Calculated properties

Cl replacing Cu at the (211) twin in θ CuAl₂, replacing the least crowded copper atom, one solute atom for every 0.74 nm² by DFT (r2SCAN) (remark: not checked against measurements; the solute relaxes over 1 Å off that site) => E_seg relative to a substitutional site in bulk CuAl₂ (negative if bound) -0.16 eV
CH₃NCH(ads) → CH₂NCH(ads) + H(ads) on HfN(100) with mixed Hf/N termination by harmonic transition-state theory on optB88-vdW//rev-vdW-DF2 (remark: the same calculation in rev-vdW-DF2 missed its lab check on barriers; the program warned about an electronic state) => log10(kf/s⁻¹) at 200 °C 1.9, log10(kf/s⁻¹) at 300 °C 3.7, log10(kf/s⁻¹) at 400 °C 5.1, lg(k_rev/s⁻¹) at 300 °C, site-normalised, unit coverages 6.5
Σ33 (714)[11-2] symmetric tilt grain boundary in CsCl-type IrAl by DFT (r2SCAN) (remark: not checked against measurements) => interfacial energy of the grain boundary 1.593 J m-2, excess volume divided by interface area, δV 0.50 Å
the gas-phase dissociation TaCl4(NMe2) → TaCl3(NMe2) + Cl by PBE0-D3(BJ)//ωB97X-D3(BJ) (remark: not checked against measurements) => bond cleavage energy at 0 K 3.77 eV
silicon dangling bond back-bonded to three oxygen atoms near the interface of SiO₂ with Si₀.₇₅Ge₀.₂₅(001) coherently strained to Si, 3.6 Å into the amorphous SiO2 from interface 2, total charge 0, reaction: Si-H + HF → Si-F + H2 by hybrid DFT (HSE06) (remark: one path at one site in one model; not checked against measurements) => forward reaction barrier 1.74 eV
CoSi (space group P2₁3), free-standing 0.76 nm thick (111) film, 12-atomic-layer slab, asymmetrically terminated, top ending in Co and truncated 0.71 Å above the next Si layer, 300 K, J ∥ [12̄1] by RPBE on rescaled r2SCAN geometries (remark: not checked against measurements; functionals differ widely on its moments) => conductance per unit width in the ballistic limit (Fermi energy shifted by -0.2 eV) 1.83 G₀/nm, conductance per unit width in the ballistic limit (Fermi energy shifted by -0.1 eV) 2.41 G₀/nm, conductance per unit width in the ballistic limit (Fermi energy shifted by +0.1 eV) 3.07 G₀/nm, conductance per unit width in the ballistic limit (Fermi energy shifted by +0.2 eV) 2.07 G₀/nm
neutral Be atom interacting with a neutral C atom in vacuum, lowest-energy state found, with respect to the isolated atoms by scalar-relativistic r2SCAN (remark: not checked against measurements) => interatomic potential at 0.05 Å 5143.9 eV, interatomic potential at 0.07 Å 3317.6 eV, interatomic potential at 0.1 Å 2023.4 eV, interatomic potential at 0.125 Å 1455.0 eV, interatomic potential at 0.15 Å 1092.2 eV, interatomic potential at 0.2 Å 662.0 eV
dissociative electron ionisation of an isolated CH₂=CF molecule into C₂HF⁺, atomic hydrogen and 2 outgoing electrons, parent molecule: 1-fluorovinyl radical by PBE0-D3(BJ)//ωB97X-D3(BJ) (remark: not checked against measurements) => thermodynamic energy threshold E_thr at 0 K 13.27 eV
TiSi2 (space group Fddd), F migration by the interstitial mechanism by r2SCAN+rVV10 on rescaled r2SCAN geometries (remark: not checked against measurements) => migration barrier for 3D diffusion without ZPE correction 0.58 eV, activation energy for three-dimensional migration including r2SCAN zero-point energy 0.58 eV
biaxially strained (−1.5%) clean Ge(001)-(2×1), reaction Si2H6(g) → SiH3* + SiH3* (dissociative adsorption; the two halves go to the two atoms of one dimer) at whichever two nearby dimer atoms give the lowest path (bare Ge and bare Ge), surface cell area 2.48 nm² by RPBE//r2SCAN+rVV10 (remark: not checked against measurements) => E_ads before reaction (negative = bound) 0.44 eV, ΔE_rxn from the separated reactants to the product -1.01 eV
RuAl (CsCl structure) Σ3 (111)[11̄0] STGB containing Co substituted for Ru, number of solute atoms per unit GB area = 1.62 nm⁻² by PBEsol + Landauer transport (remark: the same calculation in r2SCAN missed its lab check on pure metals' clean boundaries; the functionals differ widely on the added resistance; what a magnetic solute adds depends strongly on the functional; the functionals differ on the solute's moment; may not be converged; its magnetic state is unsure) => additional specific resistance due to the solute -0.17 fΩ m², RA 1.33 fΩ m², ⟨R⟩, average electron reflection probability 64.7 %, areal Landauer conductance 0.4880 ×10¹⁵ S/m²
gas-phase reaction [La(tBu)3]2 → 2 La(tBu)3 by a collision-limit estimate on r2SCAN-D4//PBE0-D3(BJ) (remark: not checked against measurements) => log10(k∞,max/s⁻¹) at 200 °C 5.5, log10(k∞,max/s⁻¹) at 300 °C 8.4, log10(k∞,max/s⁻¹) at 400 °C 10.4
clean Ru(0001), reaction HfI4 → HfI3* + I* at a full inhibitor layer of ethanol (bound by EtOH → C2H5O* + ½ H2; 5.7 per nm²), less one molecule per cell,, 1.57 nm² surface unit cell by rev-vdW-DF2//r2SCAN+rVV10 (remark: not checked against measurements; the inhibitors move aside, over an unknown barrier) => energy of the adsorbed products relative to the separated reactants -2.83 eV
interstitial F at the metastable form of the coincidence interface of RuAl(110) with O-terminated α-quartz SiO2(0001), areal solute density 1/1.26 nm⁻², commensurate 10:6 surface cells, θ = 0°, ε(SiO₂) = 1.1%, -1% by RPBE (remark: not checked against measurements; an idealized interface, with no sites tried inside the SiO2; the partner has distorted; the clean interface may be only metastable; the host has moments that may be an artifact; the interface was relaxed in a higher electronic state) => segregation energy at the most stable site, relative to an interstitial site in bulk RuAl (negative = favourable) -5.07 eV
clean GaSb(110), surface Sb atom (bonded to 3 Ga; level with the surface's top heavy atom; one of 6 alike) by PBEsol ΔSCF on r2SCAN+rVV10 geometries (remark: its calibration, in a metal, may not carry over; less sure, as electrons probably drifted into a level that the hole pulls down) => vacuum-referenced Sb 3d5/2 core-level binding energy calibrated against one experimental peak 532.28 eV
twin boundary on the (224̄1) plane of WC-structure WC by DFT (r2SCAN) => maximum interstitial hole radius (hole center to nearest nucleus) 2.08 Å
aqueous conversion of [VO(H2O2)(O2)2]⁻ (roughly pentagonal pyramidal, singlet, ligand bound by 4 O and 1 OH, protonated at O and coordinated O) to [VO(HO2)2(O2)]⁻ (square pyramidal, singlet, ligand bound by 4 O, protonated at O ×2), balanced by liquid water; ligand, in any protonation state: peroxide by r2SCAN-D4/SMD//B3LYP-D4 with no outer waters (remark: not checked against measurements) => standard free energy change ΔG° at 25 °C -5.4 kJ/mol
As-doped Rh(110) (one substitutional As in the topmost layer) by rev-vdW-DF2 (remark: this method missed its lab check on pure metals) => substitutional incorporation energy (As source: gaseous AsH₃ minus 3/2 H₂, Rh sink: crystalline Rh) -2.96 eV, solute segregation energy (zero at the corresponding site 5.2 Å deep, negative where this site is more stable) -2.01 eV
gaseous ZnEt(NEtMe), name: ethyl(ethylmethylamido)zinc by ωB97M-V//ωB97X-D3(BJ) (remark: not checked against measurements; the ion is at best metastable) => electron affinity E(optimized neutral) − E(optimized anion) -0.36 eV, anion vertical detachment energy 0.35 eV
the gas-phase reaction Ga(triaz)3 → Ga(triaz)2 + triaz, triaz: 1,3-diisopropyltriazenido by a collision-limit estimate on r2SCAN-D4//PBE0-D3(BJ) (remark: not checked against measurements) => log10(k∞,max/s⁻¹) at 200 °C -12.8, log10(k∞,max/s⁻¹) at 300 °C -6.6, log10(k∞,max/s⁻¹) at 400 °C -2.3
amorphous In-Ga-Zn oxide (In:Ga:Zn = 1:1:2), O atom (bonded to 1 In, 1 Ga and 2 Zn; 2.90 Å from the defect) at an O vacancy holding one H (charge -1; as H on metal; the missing O was bonded to 1 Ga and 2 Zn; nearest metals Ga at 1.8 Å, Zn at 2.0 Å, Zn at 2.6 Å, Zn at 3.2 Å and Zn at 3.7 Å) by LAK on r2SCAN geometries (remark: such values missed their lab check; a learned potential made the glass; it may ionize in a larger cell; metals trap two of the electrons, and in HSE06 such forms are almost never as stable as charge +1; includes a lasting rearrangement of the glass) => C_Q(¹⁷O) 2.24 MHz
asymmetric 43.2° grain boundary (5 -8 4)/(-10 -2 1) (Σ35) in bcc W by DFT-PBEsol (remark: not checked against measurements) => interfacial energy of the grain boundary 2.52 J m-2
In-Ga-O in the amorphous phase (In:Ga at. ratio 1:2), O atom (neighbours Ga at 1.82 Å (which has 4 O), Ga at 1.88 Å (4 O), In at 2.15 Å (4 O); 2.83 Å from the defect) at an O vacancy (charge +1; the missing O was bonded to 1 In and 3 Ga; nearest metals Ga at 2.1 Å, In at 2.1 Å, Ga at 2.2 Å, Ga at 2.4 Å and Ga at 3.2 Å) by DFT (r2SCAN) (remark: a learned potential made the glass; it may ionize in a larger cell; this form is never the stable one in HSE06) => Ns↑ − Ns↓ in the atom's PAW sphere 0.011 electrons, atomic p spin population (PAW sphere) 0.047 electrons
β-Si3N4 (space group P63/m), interstitial Ta, charge -2, spin 1/2, about C1 symmetry, nucleus: Si with 4 N at 1.71 to 1.75 Å, 3.46 Å from the atom with the most spin, mean of 2 alike by r2SCAN on HSE06 geometries (remark: a lower, rearranged state exists; the isotropic part lacks core polarization) => ²⁹Si a_iso -10.5 MHz, b(²⁹Si) (A∥ = a + 2b) -0.46 MHz